formula  system  theory  remark  ²⁹Si isotropic hf coupling (A$_{xx}$ + A$_{yy}$ + A$_{zz}$)/3 [MHz]  anisotropic part b of the silicon-29 hyperfine interaction (where A∥ = a + 2b) [MHz]
diamond cubic silicon  nearest-neighbor $\mathrm{S_{Si}}$–$\mathrm{Sb_{Si}}$ pair, charge 0, spin 1/2, about C3v symmetry, nucleus: Si with 4 Si at 2.34 to 2.36 Å, 5.83 Å from the atom with the most spin, mean of 3 alike  r2SCAN on HSE06 geometries  the cell is far too small for this state; the isotropic part lacks core polarization  -19.3  -0.42